Within r2SCAN-D4/SMD//B3LYP-D4, the aqueous cleavage of the Si-N bond of Si(OPO(OH)2)(OH)2-NHSiH3 (a cluster model of nitride in phosphoric acid) by two HF (3 further explicit waters, etchant at 1 mol/L, its parts already together, associative path) (remark: this method missed its lab check) is found to have a relative Gibbs energy of the pre-reactive complex (25 °C, separated reactants as zero) of -18.4 kJ/mol, a ΔG_TS1 relative to the sum of the isolated reactants (Si–F bond making, T = 25 °C) of 16.9 kJ/mol, a G(first intermediate, adduct) − G(separated reactants) at 25 °C of -9.1 kJ/mol, a G(TS2) − G(separated reactants) for H transfer at 25 °C of -9.3 kJ/mol, a second-intermediate free energy referenced to the free reactants (adduct, 25 °C) of -53.9 kJ/mol and a relative Gibbs energy of TS3 (Si-N scission, 25 °C, separated reactants = 0) of -34.9 kJ/mol. the aqueous cleavage of the Hf-N bond of Hf(OH)3-NH2 (a cluster model of the oxidised surface of a nitride of Hf) by water (3 further explicit waters, in pure water, hydrolysis) was studied in PBE0-D3(BJ)/SMD//B3LYP-D4 (remark: this method missed its lab check; includes the metal's uptake of water; the metal may hold too few waters), where its relative Gibbs energy of the pre-reactive complex (25 °C, separated reactants as zero) equals -108.6 kJ/mol, its ΔGTS relative to the free reactants for Hf–N bond scission at 25 °C equals -55.4 kJ/mol and its ΔGPC relative to isolated reactants (T = 25 °C) equals -94.6 kJ/mol. Within ωB97M-V/C-PCM//B3LYP-D4, the aqueous cleavage of the Si-O bond of Si(CH3)2-O in the ring Si(CH3)2O(SiH2O)3 (a cluster model of a low-k organosilicate) by acid hydrolysis with H3O⁺ (3 further explicit waters, etchant at 1 mol/L, associative path) (remark: this method missed its lab check; probably too high, as the hydronium must stay beside the bond) is found to have a relative Gibbs energy of the pre-reactive complex (25 °C, separated reactants as zero) of 40.6 kJ/mol, a ΔG‡(TS1) relative to separated reactants (Si–O formation + 2 H transfers, 25 °C) of 96.2 kJ/mol and a ΔGPC relative to isolated reactants (T = 25 °C) of 57.1 kJ/mol. Within r2SCAN-D4/SMD//B3LYP-D4, the cleavage of the Si–Si bond in the Si cluster model Si(SiH3)3-SiH3 by aqueous OH⁻ (3 further explicit waters, etchant at 1 mol/L, associative path) (remark: this method missed its lab check) is found to have a relative Gibbs energy of the pre-reactive complex (25 °C, separated reactants as zero) of 33.8 kJ/mol, a ΔG_TS1 relative to the sum of the isolated reactants (Si–O bond making, T = 25 °C) of 54.1 kJ/mol, a G(first intermediate, adduct) − G(separated reactants) at 25 °C of 50.0 kJ/mol, a ΔG(separated reactants → Int2) at 25 °C, with the bond cleaved and a new substituent on the central atom of 48.3 kJ/mol, a G(TS3, H transfer) − G(isolated reactants) at 25 °C of 53.5 kJ/mol and a ΔGPC relative to isolated reactants (T = 25 °C) of -45.0 kJ/mol. Within r2SCAN-D4/SMD//B3LYP-D4, the In-N hydrolysis step in acidic wet etching of InN (modeled by the In(OH)2(H2O)-NH2 cluster) with aqueous H3O⁺ (3 further explicit waters, etchant at 1 mol/L, hydrolysis) (remark: this method missed its lab check; includes the metal's uptake of water; the metal may hold too few waters) is found to have a relative Gibbs energy of the pre-reactive complex (25 °C, separated reactants as zero) of -54.5 kJ/mol. Within PBE0-D3(BJ)/SMD//B3LYP-D4, the aqueous-phase reaction of HF2⁻ with GeH2(GeH3)-GeH3 (Ge cluster model) that breaks the Ge-Ge bond (2 further explicit waters, etchant at 1 mol/L, direct path with no adduct) (remark: this method missed its lab check) is found to have a relative Gibbs energy of the pre-reactive complex (25 °C, separated reactants as zero) of 29.6 kJ/mol, a Gibbs energy of the transition state relative to the separated reactants (2 Ge-F bonds form, Ge-Ge breaks and H transfer, 25 °C) of 155.9 kJ/mol and a ΔGPC relative to isolated reactants (T = 25 °C) of 51.9 kJ/mol. Within r2SCAN-D4/SMD//B3LYP-D4, the HCl-assisted oxidation by H2O2 in water of the Si-Ge bond in a Si(GeH3)2(OH)-GeH3 cluster representing SiGe (3 further explicit waters, etchant at 1 mol/L, its parts already together, multistep oxidation) (remark: this method missed its lab check) is found to have a relative Gibbs energy of the pre-reactive complex (25 °C, separated reactants as zero) of 16.8 kJ/mol, a Gibbs free energy of the intermediate (adduct) relative to the separated reactants at 25 °C of 56.5 kJ/mol and a ΔGPC relative to isolated reactants (T = 25 °C) of -438.5 kJ/mol. Within ωB97M-V/SMD//B3LYP-D4, the aqueous cleavage of the Ge-O bond of Ge(GeH3)2(OH)-OGeH3 (a cluster model of germanium's native oxide) by acid hydrolysis with H3O⁺ (3 further explicit waters, etchant at 1 mol/L, associative path) (remark: this method missed its lab check) is found to have a relative Gibbs energy of the pre-reactive complex (25 °C, separated reactants as zero) of 15.5 kJ/mol, a ΔG_TS1 relative to the sum of the isolated reactants (Ge–O bond making, T = 25 °C) of 30.9 kJ/mol, a Gibbs free energy of the intermediate (adduct) relative to the separated reactants at 25 °C of 26.9 kJ/mol, a ΔG‡ of the second TS (Ge–O scission with H transfer, 25 °C) measured from the separated reactants of 30.0 kJ/mol and a ΔGPC relative to isolated reactants (T = 25 °C) of 21.9 kJ/mol.